Simulation summary

Q: What does r2SCAN molecular dynamics give for the recoil ejection of Ti from the surface of O-modified TiN(100) (N → 2 O, 11.2 per nm²), initially bare (Ti recoil perpendicular to and away from the surface, site 0.44 Å below the outermost atom, 5 Ti–O surface bonds, cell area 0.71 nm², 0 K) (remark: not checked against measurements; the free atom's calculated spin isn't the real one's)?
A: The est. post-escape outward K.E. of Ti (recoil energy 11.6 eV) is 0.14 eV, the est. post-escape outward K.E. of Ti (recoil energy 12.24 eV) is 0.76 eV and the est. post-escape outward K.E. of Ti (recoil energy 18.52 eV) is 6.58 eV.